First-principles data

bare monoclinic HfO2(001), surface Hf atom (bonded to 4 O, and to O of the adsorbate; 0.8 Å below the adsorbate-free surface's top heavy atom) beside reacted iPrOH (split into C3H7O (on Hf) and H (on O)), coverage 0.95 per nm² by r2SCAN+rVV10 (remark: the surface is metastable, as it has a lower form; other products may be lower) => smallest bond length d(Hf–O) 1.93 angstrom, length of the longest hafnium–oxygen bond 2.26 angstrom, d(Hf–O_ads) 1.96 angstrom